| formula | symmetry | system | functional | remark | quadrupolar coupling constant C_Q of ¹¹⁵In [MHz] |
|---|---|---|---|---|---|
| bixbyite In2O3 | Ia-3 | Zn_{In}-Ga_{In}, charge 0, spin 1/2, on the In site with 6 O at a mean 2.18 Å and the In site with 6 O at a mean 2.19 Å, about C1 symmetry, nucleus: In with 6 O at 2.13 to 2.27 Å, 4.83 Å from the atom with the most spin | r2SCAN on HSE06 geometries | a lower, rearranged state exists; the sign means little, as η is near 1 | 94.6 |